* TiNi2Al5 (No. 139): r²SCAN average volume per atom 13.7 Å³ per atom
* ScMgNiPt (No. 216): r²SCAN average volume per atom 15.7 Å³ per atom
* K3AuPb4 (No. 59): r²SCAN average volume per atom 38.1 Å³ per atom
* Pd4PtAu5 (No. 2): r²SCAN average volume per atom 16.2 Å³ per atom